Computed values

monoclinic HfO2 (space group P2_1/c, monoclinic), carbon-on-oxygen substitution complexed with a lanthanum-on-hafnium substitution, charge +2, spin 1/2, on the O site with 3 Hf at a mean 2.08 Å, about C1 symmetry, nucleus: Hf with 7 O at 2.02 to 2.27 Å, 3.21 Å from the atom with the most spin
functional: HSE06
remark: the isotropic part lacks core polarization
isotropic ¹⁷⁷Hf hyperfine coupling a: 30.5 MHz
axial ¹⁷⁷Hf hyperfine coupling b (A∥ = a + 2b): 2.01 MHz